Compound, Symmetry, Theory, Average volume per atom [Å3/atom]
CuAl4InO8, R3m, r2SCAN+D3(BJ), 9.9
PbCdSe2, R-3m, r²SCAN, 26.1